Compound & Space group & Method & Worst-axis ρ0λ [×10⁻¹⁶ Ω m²] \\
\hline
monoclinic Co2 La2 Zn1 & No. 15 & r2SCAN & 39.5 \\
Ca5In & P4/mmm & r2SCAN & 22.9 \\